HSE06 ΔSCF on r2SCAN+rVV10 geometries predicts that an N atom (in C4H12HfN2; bonded to 2 C and Hf, and to Hf of the surface) of the adsorbed product of the step O-H* + O-Hf(NMe2)3* → (O)2Hf(NMe2)2* + HNMe2 (earlier: Hf(NMe2)4 binds at O-H and loses NMe2 as HNMe2) on am-HfO2 with a surface OH concentration of 6.7 per nm² (θ = 0.84 nm⁻²) (remark: its lab check passed, but had no case like this; one small patch, and a learned potential made the glass; the product may have lower forms) has a core-level N 1s binding energy (from the vacuum level of the adsorbate-free surface, calibrated to one measured line) of 402.34 eV.